Task: estimate the HSE06 (relaxed in HSE06) result for F on O's site in amorphous In-Ga-Zn oxide (In:Ga:Zn = 2:3:1) (at an O site originally bonded to Ga at 1.87 Å, Ga at 2.04 Å, In at 2.26 Å, In at 2.41 Å, Fermi level at the conduction band minimum, against ½F2 and ½O2) (remark: a learned potential made the glass; not checked against measurements; one site in one model; may include the glass's own relaxation).
Answer: charged-state formation energy (q = +1) -0.62 eV and charged-state formation energy (q = -1) 1.02 eV